First-principles data

When cubic NiScP [No. 216] is calculated with GGA-PBEsol, the density is 5.046 g/cm³, the mean distance to the nearest neighbour is 2.432 Å, the lattice constant a is 5.617 Å and the mean distance from the P site to its 4 nearest neighbours is 2.432 Å.
When cubic WTa [No. 221] is calculated with GGA-PBE, the density is 17.76 g/cm³, the mean distance to the nearest neighbour is 2.809 Å, the lattice constant a is 3.243 Å and the shortest distance from W to another atom is 2.809 Å.
We ran GGA-PBE on rhombohedral MoHfCN [No. 160] and found that its density is 11.12 g/cm³, its mean distance to the nearest neighbour is 2.203 Å, its lattice constant a is 3.166 Å, its lattice constant c is 15.51 Å and its mean distance from the Mo site to its 6 nearest neighbours is 2.229 Å.
We ran GGA-PBE on rhombohedral ordered Cd0.2Mg0.8S0.8Te0.2 [No. 160] and found that its density is 3.036 g/cm³, its mean distance to the nearest neighbour is 2.515 Å, its lattice constant a is 4.157 Å, its lattice constant c is 51.05 Å and its mean distance from the Mg site to its 4 nearest neighbours is 2.518 Å.
Experimentally, Zr3Al (Pm-3m) has a density of 5.971 g/cm³ (X-ray density). We ran r²SCAN on Zr3Al [P63/mmc] and found that its density is 5.923 g/cm³, its mean distance to the nearest neighbour is 3.015 Å, its lattice constant a is 6.203 Å, its lattice constant c is 5.059 Å and its mean distance from the Al site to its 12 nearest neighbours is 3.084 Å.
We ran GGA-PBE on Hf2WTi2N5 [Imm2] and found that its density is 11.03 g/cm³, its mean distance to the nearest neighbour is 2.174 Å, its lattice constant a is 3.088 Å, its lattice constant b is 4.419 Å, its lattice constant c is 15.59 Å and its mean distance from the W site to its 6 nearest neighbours is 2.202 Å.
When tetragonal NaInO [No. 123] is calculated with GGA-PBE, the density is 4.858 g/cm³, the mean distance to the nearest neighbour is 2.308 Å, the lattice constant a is 3.414 Å, the lattice constant c is 4.510 Å and the mean distance from the Na site to its 2 nearest neighbours is 2.414 Å.
We ran GGA-PBEsol on BaGa2Al2 [Imm2] and found that its density is 4.892 g/cm³, its mean distance to the nearest neighbour is 2.802 Å, its lattice constant a is 4.504 Å, its lattice constant b is 4.540 Å, its lattice constant c is 10.98 Å and its mean distance from the Ba site to its 16 nearest neighbours is 3.505 Å.
When tetragonal Sc2LaS4I [No. 123] is calculated with GGA-PBEsol, the density is 3.377 g/cm³, the mean distance to the nearest neighbour is 2.583 Å, the lattice constant a is 4.776 Å, the lattice constant c is 10.43 Å and the mean distance from the I site to its 2 nearest neighbours is 2.794 Å.
When Al5BAs6 [P3m1] is calculated with r²SCAN, the density is 3.843 g/cm³, the mean distance to the nearest neighbour is 2.361 Å, the lattice constant a is 3.908 Å, the lattice constant c is 19.45 Å and the mean distance from the As site to its first shell of neighbours is 2.404 Å.
We ran GGA-PBE on ThCr2Si2-type PrCo2Si2 [I4/mmm] and found that its density is 6.836 g/cm³, its mean distance to the nearest neighbour is 2.444 Å, its lattice constant a is 3.927 Å, its lattice constant c is 9.924 Å and its mean distance from the Co site to its 4 nearest neighbours is 2.288 Å.
We ran GGA-PBEsol on trigonal Ge3Sb4 [No. 159] and found that its density is 5.520 g/cm³, its mean distance to the nearest neighbour is 2.692 Å, its lattice constant a is 11.15 Å, its lattice constant c is 7.878 Å and its mean distance from the Sb site to its 3 nearest neighbours is 2.723 Å.
We ran GGA-PBE on BaSrHf2O6 [P4/nbm] and found that its density is 7.831 g/cm³, its mean distance to the nearest neighbour is 2.216 Å, its lattice constant a is 5.861 Å and its lattice constant c is 8.369 Å.
When monoclinic WGe2SiO8 [No. 5] is calculated with GGA-PBEsol, the density is 4.023 g/cm³, the mean distance to the nearest neighbour is 1.707 Å, the lattice constant a is 7.994 Å, the lattice constant b is 6.205 Å, the lattice constant c is 8.082 Å and the β of the conventional cell is 92.22 °.
Experiment gives HfSrO3 (orthorhombic perovskite, Pnma) a density of 7.6 g/cm³. When orthorhombic HfSrO3 [No. 74] is calculated with GGA-PBEsol, the density is 7.758 g/cm³, the mean distance to the nearest neighbour is 2.153 Å, the lattice constant a is 5.756 Å, the lattice constant b is 8.087 Å, the lattice constant c is 5.777 Å and the mean distance from the Hf site to its 6 nearest neighbours is 2.068 Å.
When monoclinic WZrAs2O2 [No. 8] is calculated with GGA-PBE, the density is 6.247 g/cm³, the mean distance to the nearest neighbour is 2.145 Å, the lattice constant a is 17.99 Å, the lattice constant b is 3.764 Å, the lattice constant c is 7.514 Å and the β of the conventional cell is 107.3 °.
When orthorhombic Pb2Hg2Mn [No. 69] is calculated with GGA-PBEsol, the density is 11.47 g/cm³, the mean distance to the nearest neighbour is 2.735 Å, the lattice constant a is 6.383 Å, the lattice constant b is 8.876 Å and the mean distance from the Pb site to its 2 nearest neighbours is 2.737 Å.
In the lab, GeO2 (P41212) shows a = 4.99, c = 7.06 Å (α-cristobalite type). In the lab, GeO2 (amorphous, vitreous) shows a density of 3.637 g/cm³ (298 K). When tetragonal GeO2 [No. 92] is calculated with LDA, the density is 4.213 g/cm³, the lattice constant c is 7.073 Å and the shortest distance from Ge to another atom is 1.746 Å.
We ran GGA-PBEsol on tetragonal ordered Ba0.5Ca0.5ZrO3 [No. 123] and found that its density is 5.343 g/cm³, its mean distance to the nearest neighbour is 2.226 Å, its lattice constant a is 4.138 Å, its lattice constant c is 8.272 Å and its mean distance from the Zr site to its 6 nearest neighbours is 2.069 Å.
Experimentally, GeSe (Fm-3m) has a = 5.73 Å (high-temperature cubic B1). Experimentally, GeSe (Pnma) has a density of 5.6 g/cm³. We ran GGA-PBE on rock-salt GeSe [Fm-3m] and found that its density is 5.579 g/cm³, its mean distance to the nearest neighbour is 2.826 Å, its lattice constant a is 5.651 Å and its mean distance from the Se site to its 6 nearest neighbours is 2.826 Å.
We ran GGA-PBEsol on Fe3Cu [Cmmm] and found that its density is 8.669 g/cm³, its mean distance to the nearest neighbour is 2.448 Å, its lattice constant a is 4.980 Å, its lattice constant b is 7.262 Å, its lattice constant c is 2.448 Å and its mean distance from the Fe site to its 12 nearest neighbours is 2.502 Å.
When orthorhombic KHClF [No. 46] is calculated with GGA-PBEsol, the density is 2.059 g/cm³, the mean distance to the nearest neighbour is 1.659 Å, the lattice constant a is 7.482 Å, the lattice constant b is 6.423 Å, the lattice constant c is 6.347 Å and the mean distance from the K site to its 12 nearest neighbours is 3.179 Å.
Experiment gives WN (hexagonal, P-6m2) a density of 15940 kg/m³, or 15.94 g/cm³. We ran GGA-PBE on hexagonal WN [No. 194] and found that its density is 16.04 g/cm³, its mean distance to the nearest neighbour is 2.196 Å, its lattice constant a is 2.854 Å, its lattice constant c is 5.808 Å and its shortest distance from W to another atom is 2.196 Å.
We ran PBE+D3(BJ) on monoclinic PTaBr8 [No. 10] and found that its density is 4.892 g/cm³, its mean distance to the nearest neighbour is 2.489 Å, its lattice constant a is 5.965 Å, its lattice constant b is 7.338 Å, its lattice constant c is 6.612 Å and its β of the conventional cell is 93.29 °.